| Crystal | Space group | System | Theory | Remark | Tensile σ_ideal (first true-stress peak) [GPa] | Critical engineering strain εc at peak tensile stress [%] | Solute-induced relative change in the host's ideal strength in tension [%] |
|---|---|---|---|---|---|---|---|
| W | Im-3m | ordered Ti-for-W substitution (1 per 16 W sites), neutral W15Ti cell of symmetry Pm-3m, in tension along [100], other stresses relaxed | PBEsol | not checked against measurements; earlier instabilities weren't tested | 31.1 | 15 | 4.3 |